Q: What does PBEsol give for a neutral rhodium-on-silicon antisite defect in IrRhCuSi in F-43m (vs. pure elements, 32 atoms/cell)?
A: The formation energy is 2.84 eV.

Q: What does BEEF-vdW give for a (1 0 0) slab of Ag₂CuSnTe₄ in I-42m (slab thickness = 6.1 Å) (remark: doubtful: it includes the strain energy of another functional's geometry)?
A: The surface energy is 0.42 J/m².

Task: estimate the MS2 result for a nanosheet of PoBiBr in P3m1 (2-layer).
Answer: hole mass (harmonic mean over directions) 0.945 m_e

Q: What does HISS give for Nb5PdSe8 in P1 (close pair) (remark: doubtful: it includes the strain energy of another functional's geometry)?
A: The interaction energy of the pair (negative for attraction) is 0.197 eV.